Q: What does r2SCAN+rVV10 give for HCl-covered rutile GeO₂(110) (0.9 HCl/nm², initially bare) (periodic surface cell, 1.07 nm² in area) (remark: from a provisional projection; sensitive to the slab's thickness)?
A: The mean Cl-Ge ICOHP (added Cl bonded to 1 Ge) is -5.76 eV and the mean Cl-Ge bond order ICOBI (added Cl bonded to 1 Ge) is 0.71.